Computed values

Task: estimate the DFT-r2SCAN result for tetragonal Ti-Mn-Al compound Ti$_4$MnAl$_3$ (space group #123).
Answer: nearest neighbours (Ti–Mn) 2.53 Å and nearest neighbours (Ti–Al) 2.78 Å